Simulation summary

Crystal & Space group & Case & Method & Remark & Result & experimental value \\
\hline
CdCN2 & R-3m & - & PBEsol & - & mean lattice thermal conductivity at 300 K 6.315 W/(m K); lattice thermal conductivity along the c axis at 300 K 7.771 W/(m K); mean lattice thermal conductivity at 300 K with a single isotope of each element 6.365 W/(m K) & - \\
wurtzite CdSe & No. 186 & (0001)-plane biaxial strain: -1.5% & PBEsol & doubtful & mean lattice thermal conductivity at 300 K 6.957 W/(m K); lattice thermal conductivity across the c axis at 300 K 6.328 W/(m K); lattice thermal conductivity along the c axis at 300 K 8.215 W/(m K); mean lattice thermal conductivity at 300 K with a single isotope of each element 7.155 W/(m K) & unstrained CdSe (hexagonal, P63mc): thermal conductivity = 6.9 W/(m K) (single crystal, along c); unstrained CdSe (hexagonal, point group 6mm, P63mc): thermal conductivity = 6.2 W/(m K) (single crystal, in the basal plane, 293 K); unstrained CdSe (wurtzite, P63mc): thermal conductivity = 6.2 W/(m K) (single crystal) \\